Simulation summary

When Fe2Co3Ga (space group P-3m1) is calculated with r2SCAN+rVV10, the density of states within about 0.4 eV of the Fermi energy is 0.309 states/eV per atom, the spin polarization near E_F is 6.38 % and the largest local magnetic moment (spin contribution) is 3.052 μB.
When the H_i^{0} defect in FeNiAs (space group P31m) (27 atoms/cell) is calculated with r²SCAN (remark: not the ground state), the density of states within about 0.4 eV of the Fermi energy is 0.523 states/eV per atom, the spin polarization near E_F is -18.63 %, the total spin moment m_s of the cell is 24.31 μB and the largest local magnetic moment (spin contribution) is 2.910 μB.
We ran r2SCAN+SOC on NbV2Mo (space group P4/mmm) and found that its density of states within about 0.2 eV of the Fermi energy is 1.300 states/eV per atom and its mean magnitude of the group velocity on the Fermi surface is 3.987 10⁵ m/s.
We ran GGA-PBEsol on Fe2ZnAl (space group I4/mmm) and found that its density of states within about 0.4 eV of the Fermi energy is 0.757 states/eV per atom, its spin polarization near E_F is -58.12 % and its largest local magnetic moment (spin contribution) is 2.097 μB.
When the V_Zn^{0} defect (next to 12 Zn) in RhZn7 (space group Fm-3m) (32-atom simulation cell, Rh-rich chemical potentials) is calculated with vdW-DF-cx (remark: doubtful: it includes the strain energy of another functional's geometry), the energy of formation is 0.4 eV.
We ran HSE06 on the (010) surface of MgBi2O4 (space group C2/m) (5.0 Å film) and found that its γ_surf is 0.9 J m-2.
We ran HISS+SOC on BaAgSbSe3(110) (space group P21/m) (11.3-Å-thick slab) and found that its calculated band gap is 1.8 eV.
When the V_Hf^{0} defect in ScHfCuGa (space group F-43m) (pure-element reservoirs, 32-atom supercell) is calculated with TM (remark: doubtful: it includes the strain energy of another functional's geometry), the energy of formation is 1.8 eV.
When F substituting for O (next to 2 Cd, 1 Ga and 1 In) in CdInGaO4 (space group Cm) (1 in 16) is calculated with SevenNet-l3i5 (machine-learned potential), the substitution energy is -1.1 eV.
When MgPt2Ni (space group I4/mmm) is calculated with r²SCAN, the lattice parameter a is 3.951 angstrom, the c is 7.299 angstrom, the mass per unit volume is 13.79 g/cm^3, the nearest-neighbor distance averaged over all atoms is 2.689 angstrom and the shortest interatomic contact is 2.689 angstrom.
We ran PET-OMat-S (machine-learned potential) on α-copper(II) orthovanadate(001) (12.1-Å-thick slab) and found that its γ_surf is 0.4 J m-2.
We ran HSE06 on SrH2F4 (space group Fddd) and found that its calculated band gap is 9.7 eV.
When FrNa2P(100) (space group Pmmn) (7.4-Å-thick slab) is calculated with GGA-PBEsol, the work function φ is 2.7 eV.
When Ca2CoCuN2 (space group Pmmm) is calculated with HISS, the calculated width of the largest electronic gap close to E_F is 1.732 eV, the calculated energy gap between occupied and unoccupied states is 1.732 eV and the largest local magnetic moment (spin contribution) is 1.721 μB.
When the Al_Pt defect (site 2 of 2) in HfPt3S8 (space group C2/m) (sublattice concentration 1/9) is calculated with MACE-MPA-0+D3(BJ) (machine-learned potential), the substitution energy is -1.8 eV.
When the Ge_Li defect in ferroelectric lithium metaniobate (sublattice concentration 1/8) is calculated with GGA-PBEsol, the substitution energy is 4.2 eV.
We ran HSE06 on RhAl6Ge2 (space group P-62m) and found that its density of states within about 0.2 eV of the Fermi energy is 0.154 states/eV per atom.
We ran LDA on the Mo_Ta defect in K2TaRuO6 (space group Fm-3m) (sublattice concentration 1/4) (remark: not the ground state; doubtful) and found that its density of states within about 0.4 eV of the Fermi energy is 0.430 states/eV per atom, its spin polarization near E_F is 7.09 %, its total spin moment m_s of the cell is 4.464 μB and its largest local magnetic moment (spin contribution) is 0.775 μB.
We ran r²SCAN on a 2D slab of ZrSn2PtSe8 (space group C2) (thickness of 2 layers) and found that its effective mass of electrons is 0.83 m_0.
When LaCuIrGe2(100) (space group I-4m2) (4.2-Å-thick slab) is calculated with rev-vdW-DF2, the work function φ is 3.8 eV.
We ran GGA-PBEsol on ScHf2Zr4Ti (space group P4/mmm) and found that its density of states within about 0.4 eV of the Fermi energy is 1.430 states/eV per atom.
When the O_N defect (3-fold site) in a sheet of W2N3 (ditungsten trinitride) (sublattice concentration 1/21) is calculated with r²SCAN, the substitution energy is -3.2 eV.
When ordered MgZn0.75Cd0.25LaIn (space group P-43m) is calculated with r2SCAN+D3(BJ)+SOC, the mean atomic volume is 24 A^3/atom.
When Ti3Mo2Zn (space group P4/mmm) is calculated with HSE06, the calculated band gap is 0.0 eV.